Simulation summary

## Sn2AgCdSr (space group I-4m2, no. 119)
r2SCAN+D3(BJ) results
enthalpy of formation: -0.41 eV per atom

## V3S2 (space group I4/mmm, no. 139)
r2SCAN+D3(BJ)-ATM results
atomic volume: 14.5 A^3/atom

## Al2Ga3N4P (space group Cm, no. 8), biaxial ε_∥ = +2%, (010) plane
r2SCAN meta-GGA results
remark: without LO-TO splitting
ω_max(Γ): 665 cm-1

## SnCd2GeAs4 (space group I-4, no. 82)
PBEsol0 results
computed E_g: 1.04 eV